{"compound": "tetragonal Mg3Pd4P (001)", "space_group": "P4/nmm, #129", "method": "DFT (r2SCAN)", "remark": "on (001), S next to P and Pd, H to P", "r2SCAN energy of H2S fragments coadsorbed on neighboring sites [eV]": -0.09}
{"compound": "tetragonal ZrNi3P3 (001)", "space_group": "I4/mmm, #139", "method": "DFT (r2SCAN)", "remark": "on (001), next to P", "r2SCAN energy of H2S fragments coadsorbed on neighboring sites [eV]": -1.06}
{"compound": "orthorhombic MnNiSn (001)", "space_group": "Cmcm, #63", "method": "DFT (r2SCAN)", "remark": "on (001), S next to Mn, H to Mn and Ni", "r2SCAN energy of H2S fragments coadsorbed on neighboring sites [eV]": -1.48}